[rev-vdW-DF2//r²SCAN+rVV10] non-crystalline HfO₂ with 6.7 surface OH groups per square nanometer, tetrakis(dimethylamido)hafnium adsorbed on a full inhibitor layer of butyl(dimethylamino)dimethylsilane (bound by SiMe2(nBu)(NMe2) + H* → SiC6H15* + C2H7N; 2.5 per nm²), less one molecule per cell,, 1.19 nm² supercell (remark: not checked against measurements; includes a rearrangement of the surface; one patch of a glass that a learned potential made): E_ads of the molecule (negative = bound) = -0.41 eV